Simulation summary

With harmonic transition-state theory on RPBE//rev-vdW-DF2, we obtain for the transfer of hfac from adsorbed SiOC(CF3)(CHC(CF3)(O)) to the Ir(100) surface to leave an adsorbed Si atom (hfac: hexafluoroacetylacetonate) a log10 of the forward rate constant in s⁻¹ (200 °C) of 5.3, a log10 of the forward rate constant in s⁻¹ (300 °C) of 6.6, a log10 of the forward rate constant in s⁻¹ (400 °C) of 7.6 and a log10 of the backward rate constant in s⁻¹ (300 °C, per site at unit coverages) of 4.4.
Calculations on the step CH3CH2OH* → CH3CH2O* + H* on TMM-precovered Ru(0001) (2.9 TMM/nm²) (1.02 nm² cell, tmm: trimethylenemethane) with harmonic transition-state theory on rev-vdW-DF2 (remark: this method missed its lab check on clean surfaces' barriers) yield a log10 of the forward rate constant in s⁻¹ (200 °C) of 5.7, a log10 of the forward rate constant in s⁻¹ (300 °C) of 6.7, a log10 of the forward rate constant in s⁻¹ (400 °C) of 7.4, a log10 of the backward rate constant in s⁻¹ (300 °C, per site at unit coverages) of 4.2 and a log10 of the reaction probability per collision from the gas (300 °C, if the layer doesn't block it) of -6.4.
With harmonic transition-state theory on optB88-vdW//rev-vdW-DF2, we obtain for the reaction MoO2(acac)2* → MoO2(CH3C(O)CHC(CH2)O)(acac)* + H* on Mo(321) precovered with 7.8 O per nm² (1.67 nm² cell, acac: acetylacetonate) (remark: the same calculation in rev-vdW-DF2 missed its lab check on clean surfaces' barriers; may be too fast, as any rise to the separated fragments isn't counted) a log10 of the forward rate constant in s⁻¹ (200 °C) of 4.6, a log10 of the forward rate constant in s⁻¹ (300 °C) of 5.6, a log10 of the forward rate constant in s⁻¹ (400 °C) of 6.4 and a log10 of the reaction probability per collision from the gas (300 °C, if the layer doesn't block it) of 0.0.
Calculations on the reaction Pt(CH3)2(CO)2* → Pt(CH3)(CO)2* + CH3* on Si-terminated PtSi(011) (axes b < a < c) precovered with 5.7 Cl per nm² (1.58 nm² cell) with harmonic transition-state theory on optB88-vdW//rev-vdW-DF2 (remark: the same calculation in rev-vdW-DF2 missed its lab check on clean surfaces' barriers; the surface itself rearranges; may be too fast, as any rise to the separated fragments isn't counted) yield a log10 of the forward rate constant in s⁻¹ (200 °C) of -8.3, a log10 of the forward rate constant in s⁻¹ (300 °C) of -4.8 and a log10 of the forward rate constant in s⁻¹ (400 °C) of -2.4.
Calculations on the reaction Al(CH3)2* → Al(CH3)* + CH3* on Rh(100) with harmonic transition-state theory on r²SCAN+rVV10//rev-vdW-DF2 (remark: the same calculation in rev-vdW-DF2 missed its lab check on barriers; the saddle is mainly another motion than the bond's breaking) yield a log10 of the forward rate constant in s⁻¹ (200 °C) of 11.1, a log10 of the forward rate constant in s⁻¹ (300 °C) of 11.3, a log10 of the forward rate constant in s⁻¹ (400 °C) of 11.3 and a log10 of the backward rate constant in s⁻¹ (300 °C, per site at unit coverages) of 4.9.
With harmonic transition-state theory on optB88-vdW//rev-vdW-DF2, we obtain for the reaction Ni(tmeda)Cl* + AlH3Cl* → NiH(tmeda)Cl* + AlH2Cl* on Al-terminated NiAl(100) (tmeda: tetramethylethylenediamine) (remark: the same calculation in rev-vdW-DF2 missed its lab check on barriers) a log10 of the forward rate constant in s⁻¹ (200 °C, per site at unit coverages) of 11.9, a log10 of the forward rate constant in s⁻¹ (300 °C, per site at unit coverages) of 12.1, a log10 of the forward rate constant in s⁻¹ (400 °C, per site at unit coverages) of 12.2 and a log10 of the backward rate constant in s⁻¹ (300 °C, per site at unit coverages) of 11.2.
With harmonic transition-state theory on r²SCAN+rVV10//rev-vdW-DF2, we obtain for the reaction Ni(CH2CHCH2)(Cp)* + H* → Ni(Cp)* + CH3CHCH2* on Ni/Si-terminated NiSi(010) (axes b < a < c) (remark: the same calculation in rev-vdW-DF2 missed its lab check on barriers; a lower path, on which other bonds change too, may exist; the barrier may be far too high, as the path may not begin at the reactant's lowest pose; only an estimate, as no saddle converged) a log10 of the forward rate constant in s⁻¹ (200 °C, per site at unit coverages) of -0.2, a log10 of the forward rate constant in s⁻¹ (300 °C, per site at unit coverages) of 2.2, a log10 of the forward rate constant in s⁻¹ (400 °C, per site at unit coverages) of 3.9 and a log10 of the backward rate constant in s⁻¹ (300 °C, per site at unit coverages) of -12.7.
With harmonic transition-state theory on optB88-vdW//rev-vdW-DF2, we obtain for CH2CCCCH* → CH2CCC* + CH* on Co/Si-terminated CoSi2(110) (remark: the same calculation in rev-vdW-DF2 missed its lab check on barriers; the surface itself rearranges) a log10 of the forward rate constant in s⁻¹ (200 °C) of 1.7, a log10 of the forward rate constant in s⁻¹ (300 °C) of 3.8, a log10 of the forward rate constant in s⁻¹ (400 °C) of 5.3 and a log10 of the backward rate constant in s⁻¹ (300 °C, per site at unit coverages) of 4.7.
With harmonic transition-state theory on optB88-vdW//rev-vdW-DF2, we obtain for dissociation of adsorbed CH3NH into adsorbed CH3 and NH on the (110) surface of tetragonal MoSi2, Mo/Si-terminated (remark: the same calculation in rev-vdW-DF2 missed its lab check on barriers) a log10 of the forward rate constant in s⁻¹ (200 °C) of -2.6, a log10 of the forward rate constant in s⁻¹ (300 °C) of 0.2, a log10 of the forward rate constant in s⁻¹ (400 °C) of 2.2 and a log10 of the backward rate constant in s⁻¹ (300 °C, per site at unit coverages) of -5.6.
Calculations on Al(CH3)3* + CuI* → Al(CH3)3I* + Cu* on Al/Cu-terminated θ-CuAl2(101) with harmonic transition-state theory on r²SCAN+rVV10//rev-vdW-DF2 (remark: the same calculation in rev-vdW-DF2 missed its lab check on barriers; the surface itself rearranges; no saddle was found on the path; further bonds break past the saddle) yield a log10 of the forward rate constant in s⁻¹ (200 °C, per site at unit coverages) of 8.6, a log10 of the forward rate constant in s⁻¹ (300 °C, per site at unit coverages) of 9.5, a log10 of the forward rate constant in s⁻¹ (400 °C, per site at unit coverages) of 10.2 and a log10 of the backward rate constant in s⁻¹ (300 °C, per site at unit coverages) of 13.1.
Calculations on the reaction Ti(CH3)(Cp)* → Ti(Cp)* + CH3* on Si/Ti-terminated Ti5Si3(0001) with harmonic transition-state theory on optB88-vdW//rev-vdW-DF2 (remark: the same calculation in rev-vdW-DF2 missed its lab check on barriers; the program warned about an electronic state) yield a log10 of the forward rate constant in s⁻¹ (200 °C) of 6.4, a log10 of the forward rate constant in s⁻¹ (300 °C) of 7.6, a log10 of the forward rate constant in s⁻¹ (400 °C) of 8.5 and a log10 of the backward rate constant in s⁻¹ (300 °C, per site at unit coverages) of 0.5.
With harmonic transition-state theory on RPBE//rev-vdW-DF2, we obtain for the decomposition of adsorbed SiH2Cl2 to adsorbed SiHCl2 and adsorbed H on silicon-terminated C54 TiSi2(111) with 5.9 preadsorbed iodine atoms per square nanometer (1.36 nm² cell) (remark: the surface itself rearranges; the layer rearranges into a lower form than its reference; the layer has a lower arrangement that the search missed; counts from the reactant's rearranged layer; the top may be too high, as its layer is in a higher form than the reactant's; the reactant is unbound in this method, so this means little) a log10 of the forward rate constant in s⁻¹ (200 °C) of -4.5, a log10 of the forward rate constant in s⁻¹ (300 °C) of -1.7 and a log10 of the forward rate constant in s⁻¹ (400 °C) of 0.3.
With harmonic transition-state theory on optB88-vdW//rev-vdW-DF2, we obtain for the bond-breaking step that turns adsorbed AlHF into adsorbed AlF plus hydrogen adatom on Al/Ru-terminated RuAl(110) (remark: the same calculation in rev-vdW-DF2 missed its lab check on barriers) a log10 of the forward rate constant in s⁻¹ (200 °C) of 12.1, a log10 of the forward rate constant in s⁻¹ (300 °C) of 12.3 and a log10 of the forward rate constant in s⁻¹ (400 °C) of 12.5.